Calculated properties

FMgNbO3 (No. 12) was studied in DFT (r2SCAN), where its elastic stiffness C44 equals 40.8 GPa, its elastic stiffness C55 equals 34.1 GPa, its elastic stiffness C66 equals 25.2 GPa, its elastic stiffness C15 equals 7.5 GPa, its elastic stiffness C25 equals 1.2 GPa and its elastic stiffness C35 equals -6.5 GPa.
Within DFT (r2SCAN), Sc3WB7 (Cmcm) is found to have an elastic stiffness C44 of 208 GPa, an elastic stiffness C55 of 225 GPa and an elastic stiffness C66 of 204 GPa.
Within r2SCAN+rVV10, C4H6ON2S2 (No. 2) is found to have an elastic stiffness C45 of -0.1 GPa, an elastic stiffness C46 of -0.8 GPa and an elastic stiffness C56 of -5.1 GPa.
Within r2SCAN+U, CaCoO6Te (No. 9) is found to have an elastic stiffness C44 of 49.6 GPa, an elastic stiffness C55 of 48.6 GPa, an elastic stiffness C66 of 80.2 GPa, an elastic stiffness C15 of -14.6 GPa, an elastic stiffness C25 of 14.2 GPa and an elastic stiffness C35 of 0.7 GPa.
NiAs-type NbS was studied in DFT (r2SCAN), where its elastic stiffness C11 equals 261 GPa, its elastic stiffness C12 equals 134 GPa, its elastic stiffness C13 equals 140 GPa, its elastic stiffness C33 equals 353 GPa and its elastic stiffness C44 equals 176 GPa.
Within r2SCAN+rVV10, C13H8AgF3N4O3S2 (No. 2) is found to have an elastic stiffness C24 of 2.5 GPa, an elastic stiffness C25 of -5.8 GPa, an elastic stiffness C26 of -8.7 GPa, an elastic stiffness C34 of -6.0 GPa, an elastic stiffness C35 of -4.5 GPa and an elastic stiffness C36 of -12.4 GPa.
Al2GaGe2RuSc3 (No. 38) was studied in DFT (r2SCAN), where its elastic stiffness C44 equals 72.2 GPa, its elastic stiffness C55 equals 94.2 GPa and its elastic stiffness C66 equals 93.3 GPa.
TiAuZnAl (Pmmm) was studied in DFT (r2SCAN), where its elastic stiffness C44 equals 77.3 GPa, its elastic stiffness C55 equals 84.0 GPa and its elastic stiffness C66 equals 82.6 GPa.
Within DFT (r2SCAN), AlBaCu2Ga2 (No. 63) is found to have an elastic stiffness C44 of 63.9 GPa, an elastic stiffness C55 of 49.5 GPa and an elastic stiffness C66 of 47.5 GPa.
MnPd5Sn (No. 123) was studied in DFT (r2SCAN), where its elastic stiffness C11 equals 181 GPa, its elastic stiffness C12 equals 112 GPa, its elastic stiffness C13 equals 134 GPa, its elastic stiffness C33 equals 178 GPa, its elastic stiffness C44 equals 73.6 GPa and its elastic stiffness C66 equals 70.1 GPa.
Within DFT (r2SCAN), Sr2Pt2Ga (C2/c) is found to have an elastic stiffness C44 of 30.2 GPa, an elastic stiffness C55 of 39.3 GPa, an elastic stiffness C66 of 38.4 GPa, an elastic stiffness C15 of -9.0 GPa, an elastic stiffness C25 of 2.8 GPa and an elastic stiffness C35 of -9.7 GPa.
Within DFT (r2SCAN), Mg5Zn2 (No. 15) (remark: elastically unstable) is found to have an elastic stiffness C46 of 12.1 GPa.
Ni3PtSi4 (Pm) was studied in DFT (r2SCAN), where its elastic stiffness C11 equals 302 GPa, its elastic stiffness C12 equals 161 GPa, its elastic stiffness C13 equals 109 GPa, its elastic stiffness C22 equals 251 GPa, its elastic stiffness C23 equals 147 GPa and its elastic stiffness C33 equals 266 GPa.
Cu2F3 (No. 44) was studied in DFT (r2SCAN), where its elastic stiffness C44 equals 5.2 GPa, its elastic stiffness C55 equals 15.6 GPa and its elastic stiffness C66 equals 14.3 GPa.
BaCaIn2Mg2 (No. 164) was studied in DFT (r2SCAN), where its elastic stiffness C11 equals 81.0 GPa, its elastic stiffness C12 equals 19.0 GPa, its elastic stiffness C13 equals 11.2 GPa, its elastic stiffness C33 equals 52.7 GPa, its elastic stiffness C44 equals 17.4 GPa and its elastic stiffness C14 equals 1.5 GPa.
AuCa2Na3O6 (No. 12) was studied in DFT (r2SCAN), where its elastic stiffness C44 equals 31.7 GPa, its elastic stiffness C55 equals 41.5 GPa, its elastic stiffness C66 equals 55.2 GPa, its elastic stiffness C15 equals -4.0 GPa, its elastic stiffness C25 equals -3.8 GPa and its elastic stiffness C35 equals -5.4 GPa.